DFT results

RbYPuBr6 [P-31c] by r2SCAN+rVV10 shifted to the HSE06 gap -> refractive index for 589 nm light polarised normal to the c axis 1.31, refractive index along the c axis at 589 nm 1.78
TaF5 [Cc] by r2SCAN+rVV10 shifted to the HSE06 gap -> refractive index along the c axis at 589 nm 1.54, refractive index n along [010] at λ = 589 nm 1.61, refractive index at 589 nm normal to the bc plane 1.63
CsTl2ZnBr5 [I4/mcm] by r2SCAN shifted to the HSE06 gap + spin-orbit coupling -> refractive index for 589 nm light polarised normal to the c axis 2.15, refractive index along the c axis at 589 nm 2.09
Cs2CeSe2Cl2 [I4/mmm] by r2SCAN+rVV10 shifted to the HSE06 gap -> refractive index for 589 nm light polarised normal to the c axis 2.60, refractive index along the c axis at 589 nm 1.96
C15H17Cl2NO [Cc] by r2SCAN+rVV10 shifted to the HSE06 gap -> refractive index n along [010] at λ = 589 nm 1.70, refractive index at 589 nm at 16° to the c axis 1.73, 589 nm refractive index along an indicatrix axis inclined at 14° to a 1.79
SrAg2GeSe2S2 [C2] by r2SCAN shifted to the HSE06 gap -> refractive index at 589 nm normal to the bc plane 2.58, refractive index n along [010] at λ = 589 nm 2.83, refractive index along the c axis at 589 nm 2.86
Ca7CrN6 [Pbcn] by r2SCAN shifted to the HSE06 gap -> RI at 589 nm (along a) 2.72, refractive index n along [010] at λ = 589 nm 3.58, refractive index along the c axis at 589 nm 2.72
BiCr3(BO3)4 [R32] by r2SCAN+U shifted to the HSE06 gap -> refractive index for 589 nm light polarised normal to the c axis 2.07, refractive index along the c axis at 589 nm 1.98
CaZrO3 [Pbam] by r2SCAN shifted to the HSE06 gap -> RI at 589 nm (along a) 2.01, refractive index n along [010] at λ = 589 nm 2.03, refractive index along the c axis at 589 nm 2.02 [observed: CaZrO3 (orthorhombic perovskite, Pnma): refractive index 2.06 (at 589 nm, greatest principal value)]
(O2)BiF6 [P-1] by r2SCAN+rVV10 shifted to the HSE06 gap -> real part of the refractive index at 589 nm with the electric field 33° off the b axis 1.60, 589 nm refractive index along an indicatrix axis inclined at 38° to a 1.81, refractive index at 589 nm at 44° to the c axis 2.04
ZrSe3 [P2_1/m] by r2SCAN+rVV10 shifted to the HSE06 gap -> n(589 nm, E ⊥ ab) 3.20, refractive index n along [010] at λ = 589 nm 4.02, RI at 589 nm (along a) 4.06
SrAgBrCl2 [P2_1/m] by r2SCAN+rVV10 shifted to the HSE06 gap -> 589 nm refractive index along an indicatrix axis inclined at 20° to a 1.76, refractive index at 589 nm at 20° to the c axis 1.81, refractive index n along [010] at λ = 589 nm 1.84